{"formula": "CsClF", "sg": "I4/mmm", "xc": "DFT (PBEsol)", "remark": "doubtful", "reciprocal of the direction-averaged inverse hole effective mass [mₑ]": 4.346}
{"formula": "Ca4NPSe", "sg": "Cmcm, No. 63", "xc": "DFT (r2SCAN)", "reciprocal of the direction-averaged inverse hole effective mass [mₑ]": 0.394, "ω_max(Γ) of the simulation cell [cm-1]": 533.5}
{"formula": "ZrRb2ClI2Br3", "sg": "Fmm2, No. 42", "xc": "r²SCAN+rVV10+SOC", "reciprocal of the direction-averaged inverse hole effective mass [mₑ]": 0.838}
{"formula": "NaCsH2I4", "sg": "I422, No. 97", "xc": "MS0", "reciprocal of the direction-averaged inverse hole effective mass [mₑ]": 0.917}
{"formula": "Hg2Pb5S6Se", "sg": "Imm2, No. 44", "xc": "DFT (r2SCAN)", "reciprocal of the direction-averaged inverse hole effective mass [mₑ]": 0.884}
{"formula": "Sr2SbSnP", "sg": "P2_1/m, No. 11", "xc": "DFT (r2SCAN)", "reciprocal of the direction-averaged inverse hole effective mass [mₑ]": 2.455}
{"formula": "TiZnCu2S4", "sg": "I-42m, No. 121", "xc": "DFT (LDA)", "remark": "doubtful", "reciprocal of the direction-averaged inverse hole effective mass [mₑ]": 3.354}
{"formula": "Pb3WO6", "sg": "C2/m", "xc": "DFT (PBEsol)", "reciprocal of the direction-averaged inverse hole effective mass [mₑ]": 0.542, "modulus of rigidity (Hill average) [GPa]": 22.22, "E_VRH [GPa]": 61.40, "ω_max(Γ) of the simulation cell [cm-1]": 762.1, "Poisson's ratio νH in the Hill approximation": 0.381, "longitudinal acoustic velocity (polycrystalline average) [km/s]": 3.435}
{"formula": "BiCuRb2", "sg": "Cmcm, No. 63", "xc": "DFT (r2SCAN)", "remark": "doubtful", "reciprocal of the direction-averaged inverse hole effective mass [mₑ]": 1.663}
{"formula": "Zn3MgSe4", "sg": "P-4m2, No. 115", "xc": "DFT (r2SCAN)", "reciprocal of the direction-averaged inverse hole effective mass [mₑ]": 0.354}
{"formula": "K5H4F", "sg": "R-3m", "xc": "r²SCAN+D3(BJ)", "reciprocal of the direction-averaged inverse hole effective mass [mₑ]": 2.223}
{"formula": "HfAuAl", "sg": "F-43m", "xc": "WC", "remark": "doubtful", "reciprocal of the direction-averaged inverse hole effective mass [mₑ]": 1.083}
{"formula": "In2C3N6", "sg": "R32, No. 155", "xc": "SCAN+rVV10", "reciprocal of the direction-averaged inverse hole effective mass [mₑ]": 1.626}
{"formula": "Al4TeSe2S", "sg": "Pm", "xc": "r²SCAN+D3(BJ)", "reciprocal of the direction-averaged inverse hole effective mass [mₑ]": 0.532}
{"formula": "GaScZnSe3Te", "sg": "P1, No. 1", "xc": "DFT (PBEsol)", "remark": "doubtful", "reciprocal of the direction-averaged inverse hole effective mass [mₑ]": 0.857}
{"formula": "Ga5Al3Sb8", "sg": "P3m1", "xc": "DFT (PBEsol)", "remark": "doubtful: the gap is so narrow that the bands may be inverted", "reciprocal of the direction-averaged inverse hole effective mass [mₑ]": 0.070}
{"formula": "I8BrCl3", "sg": "P1", "xc": "HSE06+D3(BJ)", "remark": "doubtful", "reciprocal of the direction-averaged inverse hole effective mass [mₑ]": 1.054}
{"formula": "ZnLi2BrCl3", "sg": "Cm, No. 8", "xc": "DFT (PBEsol)", "remark": "doubtful", "reciprocal of the direction-averaged inverse hole effective mass [mₑ]": 1.877}
{"formula": "NaTaAs2", "sg": "I-42d", "xc": "TASK", "remark": "doubtful", "reciprocal of the direction-averaged inverse hole effective mass [mₑ]": 0.740}
{"formula": "CdBe4Te5", "sg": "I-4m2, No. 119", "xc": "DFT (r2SCAN)", "reciprocal of the direction-averaged inverse hole effective mass [mₑ]": 0.344, "modulus of rigidity (Hill average) [GPa]": 32.49, "E_VRH [GPa]": 81.50, "elastic modulus C11 [GPa]": 104.2, "elastic modulus C12 [GPa]": 19.58}
{"formula": "CsRb2TeF", "sg": "P4/mmm", "xc": "TASK", "reciprocal of the direction-averaged inverse hole effective mass [mₑ]": 0.847}
{"formula": "ZnMgBa6O8", "sg": "R32, No. 155", "xc": "DFT (LDA)", "remark": "doubtful", "reciprocal of the direction-averaged inverse hole effective mass [mₑ]": 1.001}
{"formula": "AgMgVSO3", "sg": "P1", "xc": "DFT (r2SCAN)", "remark": "doubtful", "reciprocal of the direction-averaged inverse hole effective mass [mₑ]": 2.069}
{"formula": "Cs2SiCl5Br", "sg": "I4mm, No. 107", "xc": "rMGGAC", "remark": "doubtful", "reciprocal of the direction-averaged inverse hole effective mass [mₑ]": 1.809}